DFT results

At the rev-vdW-DF2 level, the elementary step Hf(NH3)F2* → Hf(NH2)F2* + H* at the Hf/N-terminated (100) surface of HfN (remark: the barrier may be too low, as DFT didn't follow the whole path) shows a N-H distance in the transition state (breaking bond) of 1.37 Å, a magnitude of the transition state's imaginary frequency (rigid slab) of 1235 cm-1, a net Bader charge on the adsorbate in the transition state of -0.35 e and a zero-point correction to the forward barrier of -0.17 eV.

At the rev-vdW-DF2 level, CH2CCHNH2* → CH2CCHNH* + H* on Al/Cu-terminated θ-CuAl2(101) shows a N-H distance in the transition state (breaking bond) of 1.52 Å, a magnitude of the transition state's imaginary frequency (rigid slab) of 1139 cm-1, a net Bader charge on the adsorbate in the transition state of -1.84 e and a zero-point correction to the forward barrier of -0.23 eV.

At the rev-vdW-DF2 level, the reaction NH* → H* + N* on Ru(10-15) precovered with 8.9 NH per nm² (1.35 nm² cell) (remark: the layer rearranges into a higher form than its reference, and a lower one may exist) shows a N-H distance in the transition state (breaking bond) of 1.41 Å, a magnitude of the transition state's imaginary frequency (rigid slab) of 1185 cm-1, a net Bader charge on the adsorbate in the transition state of -0.83 e and a zero-point correction to the forward barrier of -0.16 eV.

At the rev-vdW-DF2 level, the reaction NH* → H* + N* on Si-terminated HfSi(210) (axes b < c < a) shows a N-H distance in the transition state (breaking bond) of 1.53 Å, a magnitude of the transition state's imaginary frequency (rigid slab) of 1367 cm-1, a net Bader charge on the adsorbate in the transition state of -1.77 e and a zero-point correction to the forward barrier of -0.17 eV.

At the rev-vdW-DF2 level, the reaction NH3* + F* → NH2* + HF* on Ir(211) precovered with 12.8 F per nm² (1.09 nm² cell) shows a N-H distance in the transition state (breaking bond) of 2.07 Å, a H-F distance in the transition state (forming bond) of 0.97 Å, a magnitude of the transition state's imaginary frequency (rigid slab) of 499 cm-1, a net Bader charge on the adsorbate in the transition state of 0.04 e and a zero-point correction to the forward barrier of -0.15 eV.

At the rev-vdW-DF2 level, loss of one H atom from adsorbed CHCHNH to the surface, forming CHCHN* and H*, on Al-terminated NiAl(100) shows a N-H distance in the transition state (breaking bond) of 1.51 Å, a magnitude of the transition state's imaginary frequency (rigid slab) of 1548 cm-1, a net Bader charge on the adsorbate in the transition state of -2.38 e and a zero-point correction to the forward barrier of -0.23 eV.